{"formula": "SrZnGe2O6", "sg": "R-3", "xc": "MACE-MPA-0 (machine-learned potential)", "formation energy [eV per atom]": -2.0}
{"formula": "BaMgSbH", "sg": "P4/nmm", "xc": "r2SCAN meta-GGA", "formation energy [eV per atom]": -0.9}
{"formula": "WSO6", "sg": "Cmmm", "xc": "r2SCAN meta-GGA", "formation energy [eV per atom]": -1.3}
{"formula": "In3Al4As4Sb3", "sg": "R3m", "xc": "SevenNet-0 (machine-learned potential)", "formation energy [eV per atom]": -0.3}
{"formula": "Rh4Ni", "sg": "R-3m", "xc": "r2SCAN meta-GGA", "remark": "doubtful: it includes the strain energy of another functional's geometry", "formation energy [eV per atom]": 0.0}
{"formula": "CoPt3", "sg": "Pm-3m", "xc": "DFT (PBEsol)", "formation energy [eV per atom]": -0.1}
{"formula": "CoVO4", "sg": "Cmmm", "xc": "r2SCAN meta-GGA", "formation energy [eV per atom]": -2.0}
{"formula": "LiHg2TlO4", "sg": "I-42m", "xc": "DFT-LDA", "formation energy [eV per atom]": -0.9}
{"formula": "La2Y4Li5Cu", "sg": "I4/mmm", "xc": "DFT (PBEsol)", "formation energy [eV per atom]": 0.1}
{"formula": "Pb2SnZnSe4", "sg": "Pm", "xc": "HSE06 hybrid DFT", "formation energy [eV per atom]": -0.5}
{"formula": "Ca2GeO4", "sg": "Ama2", "xc": "MACE-MPA-0 (machine-learned potential)", "formation energy [eV per atom]": -2.6}
{"formula": "Ca2Ag2ZrSe4S", "sg": "Cm", "xc": "BLYP", "remark": "doubtful: it includes the strain energy of another functional's geometry", "formation energy [eV per atom]": -1.3}
{"formula": "Ta2Pt9Ni", "sg": "P4/mmm", "xc": "SevenNet-0 (machine-learned potential)", "formation energy [eV per atom]": -0.5}
{"formula": "C6H8Cl2N2Ni", "sg": "P2/c", "xc": "r²SCAN+rVV10", "formation energy [eV per atom]": -0.3}
{"formula": "PdSi2", "sg": "I4/mmm", "xc": "DFT (PBEsol)", "formation energy [eV per atom]": -0.1}
{"formula": "ZrSn2S4Se2", "sg": "C2/m", "xc": "PET-MAD-S 1.6+D3(BJ) (machine-learned potential)", "formation energy [eV per atom]": -0.9}
{"formula": "InAuSn", "sg": "I4/mmm", "xc": "OFR2", "remark": "doubtful: it includes the strain energy of another functional's geometry", "formation energy [eV per atom]": -0.1}
{"formula": "MoO2", "sg": "Pbcn", "experiment": "MoO2 (P21/c): formation enthalpy -588 kJ/mol (298 K)", "xc": "LAK", "remark": "doubtful: it includes the strain energy of another functional's geometry", "formation energy [eV per atom]": -2.1}
{"formula": "Na2SiMoN4", "sg": "I-4", "xc": "r2SCAN meta-GGA", "formation energy [eV per atom]": -0.8}
{"formula": "Ag10Au2In3Sn", "sg": "Pmmm", "xc": "MACE-MPA-0 (machine-learned potential)", "formation energy [eV per atom]": -0.1}
{"formula": "Rb2NiBrCl2I", "sg": "Amm2", "xc": "HSE06 hybrid DFT", "formation energy [eV per atom]": -1.4}
{"formula": "Cu2GeTe3", "sg": "Imm2", "experiment": "Cu2GeTe3 (phase not stated): formation enthalpy -92 kJ/mol (298 K, EMF)", "xc": "GAM", "remark": "doubtful: it includes the strain energy of another functional's geometry", "formation energy [eV per atom]": 0.0}
{"formula": "LiBi3O8", "sg": "C2/m", "xc": "AM05", "remark": "doubtful: it includes the strain energy of another functional's geometry", "formation energy [eV per atom]": -0.7}
{"formula": "Mg6TeSe5", "sg": "C2/m", "xc": "r2SCAN meta-GGA", "formation energy [eV per atom]": -1.4}